According to DD-PBE0, nitrogen incorporated in place of oxygen in an amorphous oxide of In, Ga and Zn in the atomic ratio 2:2:1 (remark: a learned potential made the glass; not checked against measurements, and a related check on crystals missed; a single hole may be bound too weakly) has a spread (1σ) of the +1/0 defect transition level over sites of 0.39 eV, a spread (1σ) of the 0/-1 defect transition level over sites of 0.34 eV, an RMS deviation of E(+1/0) − E_V from its site average of 0.38 eV and an RMS deviation of E(0/-1) − E_V from its site average of 0.38 eV.

At the DD-PBE0 level, interstitial H in amorphous In-Ga-Zn oxide (In:Ga:Zn = 1:4:1) (remark: a learned potential made the glass; not checked against measurements) shows a site-to-site standard deviation of the charge transition level ε(+1/-1) with the -1 state restricted to the hydride of 0.27 eV.

According to HSE06 (relaxed in HSE06), an H-occupied O vacancy in amorphous In-Zn oxide with In:Zn = 1:1 (remark: a learned potential made the glass; not checked against measurements; the RPA puts such levels lower in energy; leaves out sites that trap nothing; some of its traps are shallow in r2SCAN, and may ionise in a larger cell) has a spread (1σ) of the +1/-1 defect transition level over sites of 0.36 eV and a transition energy E(+1/-1), standard deviation over sites, after any downhill jump in each charge state of 0.25 eV.

At the DFT (r2SCAN) level, interstitial O in amorphous In-Ga-Zn oxide (In:Ga:Zn = 1:2:1) (remark: a learned potential made the glass; not checked against measurements, and a related check on crystals missed) shows a spread (1σ) of the 0/-2 defect transition level over sites of 0.20 eV and an RMS deviation of E(0/-2) − E_V from its site average of 0.26 eV.

At the HISS level, hydrogen-occupied oxygen vacancy (one H) in amorphous In2O3 (remark: a learned potential made the glass; not checked against measurements; only 7 of 21 sites gave a value; leaves out sites that trap nothing; some of its traps are shallow in r2SCAN, and may ionise in a larger cell) shows a spread (1σ) of the +1/-1 defect transition level over sites of 0.17 eV and a transition energy E(+1/-1), standard deviation over sites, after any downhill jump in each charge state of 0.16 eV.

At the hybrid DFT (HSE06) level, N on O's site in amorphous InGaZnO4 (cooled at 3 K/ps) (remark: a learned potential made the glass; not checked against measurements, and a related check on crystals missed) shows a spread (1σ) of the +1/-1 defect transition level over sites of 0.21 eV and an RMS deviation of E(+1/-1) − E_V from its site average of 0.22 eV.

At the hybrid DFT (HSE06) level, H_i defect in amorphous In-Ga-Zn oxide, cation ratio In:Ga:Zn = 2:3:1 (remark: a learned potential made the glass; not checked against measurements; the RPA puts such levels lower in energy) shows a site-to-site standard deviation of the charge transition level ε(+1/-1) with the -1 state restricted to the hydride of 0.24 eV.

According to HISS, interstitial H in amorphous In-Ga-Zn oxide (In:Ga:Zn = 5:1:3) (remark: a learned potential made the glass; not checked against measurements; some of its traps are shallow in r2SCAN, and may ionise in a larger cell) has a spread (1σ) of the +1/-1 defect transition level over sites of 0.23 eV and a transition energy E(+1/-1), standard deviation over sites, after any downhill jump in each charge state of 0.23 eV.

At the DD-PBE0 level, interstitial H in amorphous In-Ga-Zn oxide (In:Ga:Zn = 3:1:2) (remark: a learned potential made the glass; not checked against measurements; some of its traps are shallow in r2SCAN, and may ionise in a larger cell) shows a spread (1σ) of the +1/-1 defect transition level over sites of 0.26 eV and a transition energy E(+1/-1), standard deviation over sites, after any downhill jump in each charge state of 0.25 eV.

At the DFT (r2SCAN) level, fluorine incorporated in place of oxygen in an amorphous oxide of In, Ga and Zn in the atomic ratio 3:2:1 (remark: a learned potential made the glass; not checked against measurements; some of its traps are shallow in r2SCAN, and may ionise in a larger cell) shows a spread (1σ) of the +1/-1 defect transition level over sites of 0.30 eV.

At the DD-PBE0 level, O interstitial in amorphous In-Zn-O (In:Zn = 1:3) (remark: a learned potential made the glass; not checked against measurements, and a related check on crystals missed) shows a spread (1σ) of the 0/-2 defect transition level over sites of 0.15 eV and an RMS deviation of E(0/-2) − E_V from its site average of 0.18 eV.

At the HISS level, nitrogen incorporated in place of oxygen in an amorphous oxide of In, Ga and Zn in the atomic ratio 2:1:3 (remark: a learned potential made the glass; not checked against measurements, and a related check on crystals missed; a single hole may be bound too weakly) shows a spread (1σ) of the +1/0 defect transition level over sites of 0.34 eV, a spread (1σ) of the 0/-1 defect transition level over sites of 0.50 eV, an RMS deviation of E(+1/0) − E_V from its site average of 0.33 eV and an RMS deviation of E(0/-1) − E_V from its site average of 0.48 eV.

At the DFT (r2SCAN) level, interstitial H in amorphous In-Ga oxide (In:Ga = 1:5) (remark: a learned potential made the glass; not checked against measurements; the RPA puts such levels lower in energy; some of its traps are shallow in r2SCAN, and may ionise in a larger cell) shows a spread (1σ) of the +1/-1 defect transition level over sites of 0.22 eV and a transition energy E(+1/-1), standard deviation over sites, after any downhill jump in each charge state of 0.24 eV.

According to HISS, fluorine incorporated in place of oxygen in an amorphous oxide of In, Ga and Zn in the atomic ratio 1:1:2 (remark: a learned potential made the glass; not checked against measurements; some of its traps are shallow in r2SCAN, and may ionise in a larger cell) has a spread (1σ) of the +1/-1 defect transition level over sites of 0.36 eV.

At the DD-PBE0 level, H_i defect in amorphous In-Ga-Zn oxide, cation ratio In:Ga:Zn = 10:1:1 (remark: a learned potential made the glass; not checked against measurements; some of its traps are shallow in r2SCAN, and may ionise in a larger cell) shows a spread (1σ) of the +1/-1 defect transition level over sites of 0.26 eV and a transition energy E(+1/-1), standard deviation over sites, after any downhill jump in each charge state of 0.24 eV.

At the hybrid DFT (HSE06) level, an O vacancy occupied by a single H atom in amorphous In-Ga-Zn-O (In:Ga:Zn = 2:1:1) (remark: a learned potential made the glass; not checked against measurements; the RPA puts such levels lower in energy; some of its traps are shallow in r2SCAN, and may ionise in a larger cell) shows a spread (1σ) of the +1/-1 defect transition level over sites of 0.28 eV and a transition energy E(+1/-1), standard deviation over sites, after any downhill jump in each charge state of 0.23 eV.

At the HISS level, an O vacancy binding two H atoms in amorphous In-Zn-O (In:Zn = 1:2) (remark: a learned potential made the glass; not checked against measurements) shows a spread (1σ) of the +2/0 defect transition level over sites of 0.22 eV and a transition energy E(+2/0), standard deviation over sites, after any downhill jump in each charge state of 0.23 eV.

At the HISS level, an O vacancy in amorphous In-Ga-Zn oxide (In:Ga:Zn = 1:1:4) (remark: a learned potential made the glass; not checked against measurements; some of its traps are shallow in r2SCAN, and may ionise in a larger cell) shows a spread (1σ) of the +2/0 defect transition level over sites of 0.39 eV, a transition energy E(+2/0), standard deviation over sites, after any downhill jump in each charge state of 0.37 eV and a σ[ε(+2/0)] over sites, both charges kept on one site of 0.26 eV.

At the hybrid DFT (HSE06) level, an O vacancy occupied by a single H atom in amorphous In-Ga-Zn-O (In:Ga:Zn = 1:3:6) (remark: a learned potential made the glass; not checked against measurements; the RPA puts such levels lower in energy; some of its traps are shallow in r2SCAN, and may ionise in a larger cell) shows a spread (1σ) of the +1/-1 defect transition level over sites of 0.19 eV and a transition energy E(+1/-1), standard deviation over sites, after any downhill jump in each charge state of 0.16 eV.

According to DFT (r2SCAN), H_i defect in amorphous In-Ga-Zn oxide, cation ratio In:Ga:Zn = 3:1:1 (remark: a learned potential made the glass; not checked against measurements; the RPA puts such levels lower in energy; some of its traps are shallow in r2SCAN, and may ionise in a larger cell) has a spread (1σ) of the +1/-1 defect transition level over sites of 0.19 eV and a transition energy E(+1/-1), standard deviation over sites, after any downhill jump in each charge state of 0.19 eV.

According to DD-PBE0, H interstitial in amorphous In-Ga-O (In:Ga = 2:1) (remark: a learned potential made the glass; not checked against measurements) has a site-to-site standard deviation of the charge transition level ε(+1/-1) with the -1 state restricted to the hydride of 0.21 eV.

At the DD-PBE0 level, an O vacancy holding one H in amorphous In-Ga-Zn oxide (In:Ga:Zn = 5:1:6) (remark: a learned potential made the glass; not checked against measurements; leaves out sites that trap nothing; some of its traps are shallow in r2SCAN, and may ionise in a larger cell) shows a spread (1σ) of the +1/-1 defect transition level over sites of 0.32 eV and a transition energy E(+1/-1), standard deviation over sites, after any downhill jump in each charge state of 0.32 eV.

According to HSE06 (relaxed in HSE06), interstitial H in amorphous Ga-Zn oxide (Ga:Zn = 2:1) (remark: a learned potential made the glass; not checked against measurements; the RPA puts such levels lower in energy) has a spread (1σ) of the +1/-1 defect transition level over sites of 0.19 eV, a transition energy E(+1/-1), standard deviation over sites, after any downhill jump in each charge state of 0.20 eV and a site-to-site standard deviation of the charge transition level ε(+1/-1) with the -1 state restricted to the hydride of 0.21 eV.

At the DD-PBE0 level, O interstitial in amorphous Ga-Zn-O (Ga:Zn = 1:5) (remark: a learned potential made the glass; not checked against measurements, and a related check on crystals missed) shows a spread (1σ) of the 0/-2 defect transition level over sites of 0.11 eV and an RMS deviation of E(0/-2) − E_V from its site average of 0.12 eV.

At the HSE06 (relaxed in HSE06) level, an O vacancy occupied by a single H atom in amorphous In-Ga-Zn-O (In:Ga:Zn = 2:1:2) (remark: a learned potential made the glass; not checked against measurements; the RPA puts such levels lower in energy; leaves out sites that trap nothing; some of its traps are shallow in r2SCAN, and may ionise in a larger cell) shows a spread (1σ) of the +1/-1 defect transition level over sites of 0.18 eV and a transition energy E(+1/-1), standard deviation over sites, after any downhill jump in each charge state of 0.24 eV.

According to DFT (r2SCAN), an O vacancy occupied by a single H atom in amorphous In-Ga-Zn-O (In:Ga:Zn = 4:1:1) (remark: a learned potential made the glass; not checked against measurements; the RPA puts such levels lower in energy; leaves out sites that trap nothing; some of its traps are shallow in r2SCAN, and may ionise in a larger cell) has a spread (1σ) of the +1/-1 defect transition level over sites of 0.27 eV and a transition energy E(+1/-1), standard deviation over sites, after any downhill jump in each charge state of 0.30 eV.

At the hybrid DFT (HSE06) level, an O vacancy binding two H atoms in amorphous Ga-Zn-O (Ga:Zn = 1:2) (remark: a learned potential made the glass; not checked against measurements; the RPA puts such levels lower in energy) shows a spread (1σ) of the +2/0 defect transition level over sites of 0.31 eV and a transition energy E(+2/0), standard deviation over sites, after any downhill jump in each charge state of 0.28 eV.

At the hybrid DFT (HSE06) level, oxygen vacancy in amorphous In–Zn–O (In:Zn = 1:5) (remark: a learned potential made the glass; not checked against measurements; the RPA puts such levels lower in energy; some of its traps are shallow in r2SCAN, and may ionise in a larger cell) shows a spread (1σ) of the +2/0 defect transition level over sites of 0.34 eV, a transition energy E(+2/0), standard deviation over sites, after any downhill jump in each charge state of 0.31 eV and a σ[ε(+2/0)] over sites, both charges kept on one site of 0.30 eV.

According to DD-PBE0, interstitial H in amorphous In-Ga-Zn oxide (In:Ga:Zn = 1:3:2) (remark: a learned potential made the glass; not checked against measurements; some of its traps are shallow in r2SCAN, and may ionise in a larger cell) has a spread (1σ) of the +1/-1 defect transition level over sites of 0.17 eV and a transition energy E(+1/-1), standard deviation over sites, after any downhill jump in each charge state of 0.17 eV.

At the HSE06 (relaxed in HSE06) level, an O vacancy holding one H in amorphous In-Ga oxide (In:Ga = 3:1) (remark: a learned potential made the glass; not checked against measurements; the RPA puts such levels lower in energy; leaves out sites that trap nothing; some of its traps are shallow in r2SCAN, and may ionise in a larger cell) shows a spread (1σ) of the +1/-1 defect transition level over sites of 0.35 eV and a transition energy E(+1/-1), standard deviation over sites, after any downhill jump in each charge state of 0.37 eV.